Task: estimate the DFT-r2SCAN result for Ba24CoSn7O40 (I-4).
Answer: E_f -2.5 eV per atom

Task: estimate the DFT-r2SCAN result for the (301) surface of Na2ZnSnS4 (I-4).
Answer: surface energy per unit area 0.4 J/m2